1. Cd3MgSeTe3 (P3m1, No. 156), neutral Te-on-Cd antisite defect (next to 1 Se and 3 Te), 32-atom cell, from the pure elements: LDA formation energy 2.32 eV
2. Ga2CuV (P4/mmm, No. 123), neutral vanadium-on-Cu antisite defect, 32-atom cell, from the pure elements: LDA (remark: doubtful: it includes the strain energy of another functional's geometry) formation energy 0.52 eV
3. VSi2 (I4/mmm, No. 139), neutral H interstitial, 27-atom cell, V-rich: GGA-PBEsol formation energy 0.24 eV
4. Ni2TiSi2 (I4/mmm, No. 139), neutral C interstitial, 25-atom cell, from the pure elements: r²SCAN+rVV10 (remark: doubtful: it includes the strain energy of another functional's geometry) formation energy 1.88 eV
5. Sc2CoNiGa10 (P4/mmm), neutral C interstitial, 28-atom cell, from the pure elements: TM (remark: doubtful: it includes the strain energy of another functional's geometry) formation energy 1.98 eV
6. Ca3Pt7Al2 (C2/m), neutral Ca vacancy (20-fold site), 36-atom cell, from the pure elements: r²SCAN formation energy 2.51 eV
7. PtRh3 (I4/mmm, No. 139), neutral Rh vacancy (site 2 of 2), 32-atom cell, Pt-rich: GGA-PBEsol formation energy 1.65 eV
8. Zn3HgS3Se (R3m, No. 160), neutral Se vacancy, 32-atom cell, from the pure elements: GGA-PBEsol formation energy 2.12 eV
9. Mo6NbTi (Amm2, No. 38), neutral Ti-on-Mo antisite defect (site 4 of 4), 32-atom cell, from the pure elements: HSE (remark: doubtful: it includes the strain energy of another functional's geometry) formation energy 0.08 eV
10. Pb8S3SeTe4 (R-3m), neutral Te vacancy (site 1 of 2), 32-atom cell, from the pure elements: HSE formation energy 2.23 eV
11. In3ZrHf3 (P6_3/m, No. 176), neutral B interstitial, 28-atom cell, from the pure elements: PET-MAD-S 1.6 (machine-learned potential) formation energy -1.17 eV
12. NbMoAs3 (C2/m, No. 12), neutral As vacancy (next to 3 Mo and 1 Nb), 30-atom cell, from the pure elements: GGA-PBEsol formation energy 2.99 eV